{"formula": "Pt₃NiCuAl₇", "sg": "Amm2", "case": "neutral Pt vacancy (next to 7 Al and 1 Ni), 24-atom cell, from the pure elements", "xc": "DFT (PBEsol)", "E_form [eV]": 3.45}
{"formula": "U₄SbPN₄", "sg": "Cmmm", "xc": "HISS", "maximum local spin moment [μ_B]": 1.486}